Formula; Symmetry; Case; Theory; ΔEf(q = +2) with the Fermi energy at the VBM [eV]; ΔEf(q = +1) with the Fermi energy at the VBM [eV]; ΔEf(q = 0) with the Fermi energy at the VBM [eV]; ΔEf(q = -1) with the Fermi energy at the VBM [eV]; ΔEf(q = -2) with the Fermi energy at the VBM [eV]
Cu3PSe3S; Cm; Cr on Cu's site, site 4b at 0.02 0.26 0.53, in the growth that favours it most; r2SCAN with HSE06 band edges; 1.71; 1.33; 1.99; 3.43; 5.09